Calculated properties

S replacing Si at the commensurate interface of B20 CoSi(001) with O-terminated α-quartz SiO$_2$(0001), interfacial solute density of one atom per 1.54 nm², 8:7 surface cells in coincidence at 0°, SiO$_2$ side strained by 2.9% and 1.8%; r²SCAN (remark: not checked against measurements; an idealized interface, with no sites tried inside the SiO2; the partner has distorted; the host has moments that may be an artifact; the interface was relaxed in a higher electronic state; the conductor would break within itself first; the fracture surfaces are metastable; the bare oxygen-rich face may have a lower form); E$_{seg}$^FS, substitutional solute from bulk CoSi to the CoSi fracture surface (negative = bound): -3.82 eV
Cl substituting for Si at the coincidence interface of B20 CoSi(001) with Ti(0001), A = 1.15 nm² per solute, coincidence lattice of 6:15 surface meshes, azimuthal rotation 0°, Ti strained by 3.4% and -0.5%; r²SCAN (remark: not checked against measurements; an idealized interface, with no sites tried inside the Ti; the partner has distorted; a lower structure may exist; a lower, rearranged form isn't counted; the host has moments that may be an artifact; the interface was relaxed in a higher electronic state; the conductor would break within itself first); free-surface segregation energy from a substitutional site in bulk CoSi (negative if bound) (solute on the Ti fracture surface): -6.43 eV